Calculations on BaMg₂BiSb (space group P3m1) with r²SCAN+rVV10 and r²SCAN yield a largest shear thickness coupling k2 of 0.0 %, a largest clamped film e31f of 0.01 C/m² and a largest harvesting figure of 0 GPa.